{"compound": "CsEuAsS3", "space_group": "P21/c", "method": "r²SCAN+rVV10", "one-dimensional rms displacement of Cs atoms at 0 K [Å]": 0.049, "one-dimensional rms displacement of Eu atoms at 0 K [Å]": 0.044, "one-dimensional rms displacement of As atoms at 0 K [Å]": 0.047, "one-dimensional rms displacement of S atoms at 0 K [Å]": 0.061}
{"compound": "GeTa2O6", "space_group": "No. 9", "system": "n-type conduction", "method": "HSE06 + spin-orbit coupling", "thermoelectric power at 600 K and a carrier density of 1e+18 cm⁻³ [uV/K]": -758, "thermoelectric power at 600 K and a carrier density of 1e+19 cm⁻³ [uV/K]": -559, "thermoelectric power at 600 K and a carrier density of 1e+20 cm⁻³ [uV/K]": -361, "thermoelectric power at 600 K and a carrier density of 1e+21 cm⁻³ [uV/K]": -163}
{"compound": "MnBi6Se10", "space_group": "No. 166", "method": "r²SCAN+rVV10 and PBEsol+U", "clamped-ion dielectric permittivity ε(∞)": 17.5, "ε_ionic": 35.7, "index of refraction (n)": 4.18, "optical anisotropy Δn": 0.776, "below-gap reflectance": 0.377, "electronic polarizability αe [Å³ per formula unit]": 95.9}
{"compound": "Ca2Sr2BaF10", "space_group": "No. 139", "method": "r2SCAN", "u_rms of Ba along c at 298 K [Å]": 0.080, "√⟨u_⊥c²⟩ of Ba at 298 K [Å]": 0.085, "u_rms of Sr along c at 298 K [Å]": 0.081, "√⟨u_⊥c²⟩ of Sr at 298 K [Å]": 0.081, "u_rms of Ca along c at 298 K [Å]": 0.087, "√⟨u_⊥c²⟩ of Ca at 298 K [Å]": 0.088}
{"compound": "Er2O2Se", "space_group": "P-3m1", "system": "at 300 K", "method": "r2SCAN", "κL,a [W/(m K)]": 18, "b-axis lattice thermal conductivity [W/(m K)]": 18, "lattice thermal conductivity along [001] [W/(m K)]": 11}
{"compound": "ZnSrAsO", "space_group": "No. 164", "system": "evaluated at temperature T = 300 K", "method": "r2SCAN", "κL,a [W/(m K)]": 9.5, "b-axis lattice thermal conductivity [W/(m K)]": 9.5, "lattice thermal conductivity along [001] [W/(m K)]": 6.0}
{"compound": "Ba2YB2O6Cl", "space_group": "No. 11", "method": "r2SCAN", "remark": "without LO-TO splitting", "top zone-centre optical mode [cm^-1]": 1349}
{"compound": "La6Ge3S14", "space_group": "P3", "system": "holes", "method": "HSE06 + spin-orbit coupling", "thermoelectric power at 900 K and a carrier density of 1e+18 cm⁻³ [uV/K]": 669, "thermoelectric power at 900 K and a carrier density of 1e+19 cm⁻³ [uV/K]": 470, "thermoelectric power at 900 K and a carrier density of 1e+20 cm⁻³ [uV/K]": 270, "thermoelectric power at 900 K and a carrier density of 1e+21 cm⁻³ [uV/K]": 51}